Computed values

At the r²SCAN level, an O atom (bonded to 2 Ga and 1 Zn; 3.04 Å from the defect) at interstitial H (charge -1; as a hydroxyl; nearest metals Ga at 2.4 Å, Zn at 2.6 Å, In at 2.9 Å, Zn at 3.0 Å and Zn at 3.0 Å) in In-Ga-Zn oxide (amorphous, 1:3:2 metal atomic ratio) (remark: not checked against measurements; a learned potential made the glass; metals trap two of the electrons, and in HSE06 such forms are almost never as stable as charge +1; includes a lasting rearrangement of the glass; without the cell's charged background, about 0.2 eV higher per unit of positive charge; with the core hole its sign may differ) shows an initial-state ΔBE(O 1s) vs. the O mean in the defect-free film of 0.12 eV and an initial-state chemical shift of the O 1s XPS binding energy from the same atom's defect-free value of -0.04 eV.